Q: What does hybrid DFT (HSE06) give for tetragonal CaCuPtGe2(1 0 0) surface in I-4m2 (8.4 Å thin film)?
A: The theoretical band gap is 0.0 eV.

Q: What does BEEF-vdW give for the Hf_{Ta} defect in hexagonal Ta2V3Rh in P6_3/mmc (1 out of 12) (remark: doubtful: it includes the strain energy of another functional's geometry)?
A: The substitution energy is -0.2 eV.

Q: What does PET-OMat-S (machine-learned potential) give for cubic Co3PtAl4 in Im-3m?
A: The bulk modulus is 167 GPa.

Q: What does DFT (PBEsol) give for AgCuAl2Se4 in I-42m (remark: without LO-TO splitting)?
A: The top optical phonon is 377 cm-1.

Q: What does mBEEF give for tetragonal Ag3Cu(1 0 0) surface in P4/nmm (8.5 Å thin film) (remark: doubtful)?
A: The work function is 4.2 eV.

Task: estimate the rMS-RPBEl result for the Pd_{Si} defect in tetragonal dihafnium silicide in I4/mcm (with 12.5% palladium).
Answer: density of states within about 0.4 eV of the Fermi level 0.640 states/eV per atom

Task: estimate the MS-B86bl result for orthorhombic NaCN4H3O in Pmma.
Answer: theoretical widest gap near the Fermi level 5.139 eV and theoretical gap between filled and empty levels 5.139 eV

Task: estimate the r²SCAN+D3(BJ) result for a sheet of trigonal InSiS3 in P-31m (3 layers thick).
Answer: ionization energy 6.4 eV

Task: estimate the DFT-LDA result for a sheet of arsenious oxide.
Answer: theoretical widest gap near the Fermi level 3.708 eV and theoretical gap between filled and empty levels 3.708 eV

Q: What does hybrid DFT (HSE06) give for gamma′-trinickel aluminide(3 1 1) surface (5.3 Å thin film) (remark: doubtful)?
A: The work function is 4.3 eV.

Q: What does PET-MAD-S 1.6 (machine-learned potential) give for the (100) surface of La2Au2Ga in P4/mbm (3.9 Å film)?
A: The surface energy is 1.0 J/m2.

Task: estimate the DFT (r2SCAN) result for hexagonal La6InPbGe in P-6.
Answer: density of states within about 0.4 eV of the Fermi level 1.145 states/eV per atom and energy of mixing from La6InGe2 and La6InPb2 in the P-62m structure 1.332 meV/atom

Q: What does DFT (r2SCAN) give for rhombohedral ordered Ba0.5Sr0.5Te(11-20) surface in R3m (4.7 Å thin film)?
A: The electron affinity is 2.1 eV.

Task: estimate the hybrid DFT (HSE06) result for cubic ordered CoGa0.5Al0.5(1 1 0) surface in Fm-3m (4.0 Å thin film).
Answer: net moment 0.8 μB/atom

Task: estimate the DFT (r2SCAN) result for tetragonal Zr2AsN in P4/mmm.
Answer: energy of formation -1.0 eV/atom

Q: What does hybrid DFT (HSE06) give for the C_{O} defect in cubic Sc3SnO in Pm-3m (1 out of 8)?
A: The density of states within about 0.4 eV of the Fermi level is 0.731 states/eV per atom.

Q: What does DFT (PBEsol) give for monoclinic ordered Hg0.2Zn0.8S0.6Te0.4 in Cm?
A: The hole mass (harmonic mean over directions) is 0.195 m_e, the shear modulus (Hill average) is 25.63 GPa, the Young's modulus (Hill average) is 67.51 GPa, the Poisson's ratio (Hill average) is 0.317 and the longitudinal speed of sound in a polycrystal is 4.076 km/s.

Q: What does hybrid DFT (HSE06) give for rhombohedral SrPtAl2 in R-3m?
A: The density of states within about 0.2 eV of the Fermi level is 0.605 states/eV per atom and the mean Fermi velocity is 4.564 10⁵ m/s.

Task: estimate the DFT (PBEsol) result for the (001) surface of YIrSn in Pnma (4.0 Å film).
Answer: density of states within about 0.2 eV of the Fermi level 0.365 states/eV per atom

Q: What does PBEsol+U give for the Co_{Mg} defect in magnesium metagermanate ilmenite (with 25% cobalt)?
A: The net spin moment of the cell is 3 μB and the largest spin moment on one atom is 2.721 μB.

Q: What does DFT (PBEsol) give for hexagonal Y6RuGa2(10-10) surface in P-62m (13.4 Å thin film)?
A: The density of states within about 0.2 eV of the Fermi level is 1.192 states/eV per atom.

Task: estimate the PET-OMAD-S+D3(BJ) (machine-learned potential) result for monoclinic HfSn2PtSe8 in Cm.
Answer: lowest optical phonon at the zone centre (negative if imaginary) 32.47 cm⁻¹

Task: estimate the TM result for the Ge_{Sb} defect (site 5 of 5) in triclinic In7P2Sb5 in P1 (1 out of 10) (remark: doubtful: it includes the strain energy of another functional's geometry).
Answer: substitution energy 0.6 eV

Q: What does AM05 give for orthorhombic HfTaSi in Fmmm?
A: The density of states within about 0.4 eV of the Fermi level is 0.472 states/eV per atom.